Calculated properties

Co5Al4Ge (P4/mmm) by HSE06 -> calculated band-gap energy 0.00 eV